H:Si(110) surface, reaction GeH3SiH3(g) + H* → SiH3* + GeH4(g) (exchange with a surface group; the molecule's Si atom gives one of its own H atoms to the leaving group, and takes the surface's) at a surface Si atom, periodic cell with a 1.25 nm² cross section
functional: HSE06-D3(BJ)//r²SCAN+rVV10 with a CCSD(T) cluster correction
remark: not checked against measurements
reactant adsorption energy (negative if bound): -0.32 eV
energy of reaction ΔE_r (reactants and products both separated): -0.14 eV
reaction energy from isolated reactants to adsorbed products (before desorption): -0.32 eV
energy required to desorb the gaseous product: 0.18 eV